DFT results

Calculations on Ta₅TiC₅ in C2/m (anion: C) with r2SCAN meta-GGA yield a ΔE_hydrolysis (to CH₄) of -1.82 eV per H₂O.